Formula & Case & Method & Remark & D(0 K) [eV] \\
\hline
the gas-phase dissociation Nb(O)HEt2⁺ (rearranged) → NbHEt2⁺ + O & - & ωB97M-V//ωB97X-D3(BJ) & not checked against measurements; unsure, as CCSD(T) disagrees & 6.84 \\
gas-phase dissociation Ni(OH)(iPr-amd)⁻ → Ni(iPr-amd) + OH⁻ & iPr-amd: N,N'-diisopropylacetamidinato & ωB97M-V//ωB97X-D3(BJ) & not checked against measurements & 3.12 \\
gas-phase dissociation InCl2(hfac)⁻ → InCl(hfac) + Cl⁻ & hfac: hexafluoroacetylacetonato & ωB97M-V//ωB97X-D3(BJ) & not checked against measurements & 2.90 \\
gas-phase dissociation Co(CO)2(NO)(thf)⁻ (in loosely held pieces) → Co(CO)2(thf)⁻ (as loosely held pieces) + NO & thf: tetrahydrofuran & ωB97M-V//ωB97X-D3(BJ) & not checked against measurements; spin-contaminated; a ground state's spin is unsure & 2.59 \\